| Formula | Space group | Case | Functional | S magnetic moment [Bohr magnetons] |
|---|---|---|---|---|
| Ni | No. 225 | atomic S_ads on the (111) face, unreconstructed vicinal (557) surface with A-type steps (close-packed, square microfacet), terrace width 12.0 Å, one S per 7.3 Å of step length, S in the hcp hollow site at the terrace center, bound to 3 terrace Ni atoms | DFT (PBEsol) | 0.0 |